{"compound": "bare Mo(110) versus amorphous SiO2 with 4.1 OH per nm²", "system": "initial uptake of tricarbonyl(trimethylenemethane)ruthenium after the inhibitor acetylacetone (enol) (100 Pa; a layer with a one-molecule gap in each cell wherever it stays), precursor at 10 Pa", "method": "transition-state theory on optB88-vdW//r²SCAN+rVV10 (no better than guessing on published processes)", "remark": "r2SCAN+rVV10 missed its lab check on sticking probabilities; first steps on ideal surfaces, not a film's selectivity; one patch of a glass that a learned potential made; the reference surface relaxed to a lower form; the slab has a lower form; this approach missed its lab check on selectivity; uptake on Mo(110) is rough", "log10 of the relative uptake rate on Mo(110) versus SiO2 at 150 °C": -3.3}